Computed values

## cubic K1 Li2 Sb1 (Fm3̄m, #225)
DFT (PBE) results
formation energy from the elements: -0.5 eV atom⁻¹

## hexagonal Al1 Ca1 Sn1 (P6₃/mmc, #194)
r2SCAN meta-GGA results
formation energy from the elements: -0.5 eV atom⁻¹

## Sm2O2Te (I4/mmm)
DFT (PBE) results
formation energy from the elements: -2.9 eV atom⁻¹

## rhombohedral Cs1 Ga27 Ge25 Te26 (R3, #146)
r2SCAN+rVV10 results
formation energy from the elements: -0.3 eV atom⁻¹

## MoCrNi2P4 (P-6m2)
r2SCAN meta-GGA results
formation energy from the elements: -0.5 eV atom⁻¹

## NiPtAl3 (P21/m)
r2SCAN meta-GGA results
formation energy from the elements: -0.8 eV atom⁻¹

## cubic I6 Rb2 Th1 (Fm3̄m, #225)
r2SCAN+rVV10 results
formation energy from the elements: -1.6 eV atom⁻¹

## monoclinic Ac1 Br1 Se1 (P2₁/c, #14)
r2SCAN+rVV10 results
formation energy from the elements: -2.4 eV atom⁻¹

## orthorhombic Au1 Cs1 Se3 U1 (Cmcm, #63)
r2SCAN+rVV10 results
formation energy from the elements: -1.3 eV atom⁻¹

## orthorhombic Bi1 Sc1 Se3 (Pnma, #62)
r2SCAN+rVV10 results
formation energy from the elements: -1.2 eV atom⁻¹

## monoclinic Ca3 Fe3 O8 (Cm, #8)
r2SCAN+U results
formation energy from the elements: -2.3 eV atom⁻¹

## trigonal Al1 Si1 W1 (P3₂12, #153)
r2SCAN meta-GGA results
formation energy from the elements: -0.3 eV atom⁻¹

## BaGdCuO2(BO3) (P4bm)
r2SCAN meta-GGA results
formation energy from the elements: -2.7 eV atom⁻¹

## orthorhombic Cl1 Li3 S1 (Pmc2₁, #26)
r2SCAN meta-GGA results
formation energy from the elements: -1.6 eV atom⁻¹

## marcasite iron disulphide, spin-unpolarized
DFT (PBE) results
formation energy from the elements: -0.5 eV atom⁻¹
experimental value: FeS2 (marcasite, Pnnm): formation enthalpy = -169.4 kJ/mol, or -0.5852 eV/atom (298 K)

## cubic Co1 Pt3 (Pm3̄m, #221)
DFT (PBE) results
formation energy from the elements: -0.1 eV atom⁻¹

## trigonal S8 Ti5 (P3̄m1, #164), spin-unpolarized
r2SCAN meta-GGA results
formation energy from the elements: -1.6 eV atom⁻¹

## AuAlS2 (I-42d)
r2SCAN meta-GGA results
formation energy from the elements: -0.7 eV atom⁻¹

## MoTcO5 (P4/n)
r2SCAN+U results
formation energy from the elements: -1.8 eV atom⁻¹

## rhombohedral Be2 Ca1 Pt1 (R3̄m, #166)
r2SCAN meta-GGA results
formation energy from the elements: -0.5 eV atom⁻¹

## Lu₂SnC MAX phase
r2SCAN meta-GGA results
formation energy from the elements: -0.7 eV atom⁻¹

## trigonal Ag3 Cs1 O2 (P3̄m1, #164)
r2SCAN+rVV10 results
formation energy from the elements: -0.4 eV atom⁻¹

## orthorhombic Cu2 Na1 O4 Rb1 (Cmmm, #65)
r2SCAN+rVV10 results
formation energy from the elements: -1.1 eV atom⁻¹

## orthorhombic Fe1 Pd2 Te2 (Ibam, #72), spin-unpolarized
r2SCAN meta-GGA results
formation energy from the elements: -0.1 eV atom⁻¹

## tetragonal Au7 Pd2 Sc3 (P4/mmm, #123), spin-unpolarized
r2SCAN meta-GGA results
formation energy from the elements: -0.6 eV atom⁻¹

## tetragonal Mn1 N2 Zn1 (I4̄2d, #122)
r2SCAN meta-GGA results
formation energy from the elements: -0.2 eV atom⁻¹

## SrMgCu (Pnma)
DFT (PBE) results
formation energy from the elements: -0.1 eV atom⁻¹

## orthorhombic Cs1 Mg1 Sm1 Te3 (Cmcm, #63)
DFT (PBE) results
formation energy from the elements: -1.3 eV atom⁻¹

## orthorhombic Ca1 In4 Pt1 (Cmcm, #63)
r2SCAN meta-GGA results
formation energy from the elements: -0.6 eV atom⁻¹

## tetragonal Cr2 F6 V1 (P4₂/mnm, #136)
r2SCAN+U+rVV10 results
formation energy from the elements: -2.7 eV atom⁻¹

## KFeN (P4/nmm)
r2SCAN+rVV10 results
formation energy from the elements: -0.1 eV atom⁻¹

## trigonal F2 O7 V8 (P3̄m1, #164)
r2SCAN+U+rVV10 results
formation energy from the elements: -2.3 eV atom⁻¹